DFT (r2SCAN) run on orthorhombic LaCrS3 in Pnma, #62, temp. 600 K finished: median free path (heat carriers) = 16 nm, median speed (heat carriers) = 2.8 km/s, median lifetime (heat carriers) = 4.9 ps
DFT (r2SCAN) run on anatase titanium dioxide in I4_1/amd, #141 finished: mean on site force constant (Ti) = 319 N/m, mean on site force constant (O) = 217 N/m